{"compound": "(010)-oriented TiSi surface", "space_group": "Cmmm, #65", "system": "10.5 Å thick", "method": "GGA-PBE", "surface energy σ [J/m2]": 1.2}
{"compound": "(101̄0)-oriented NiPd surface", "space_group": "R3̄m, #166", "system": "3.8 Å thick", "method": "GGA-PBEsol", "surface energy σ [J/m2]": 2.1}
{"compound": "(100)-oriented FePd₃ surface", "space_group": "Pmmn, #59", "system": "8.9 Å thick", "method": "PET-OMat-S (machine-learned potential)", "surface energy σ [J/m2]": 1.4}
{"compound": "(010)-oriented Zn₄S₃Se surface", "space_group": "Cm, #8", "system": "9.6 Å thick", "method": "PET-OMAD-S (machine-learned potential)", "surface energy σ [J/m2]": 0.4}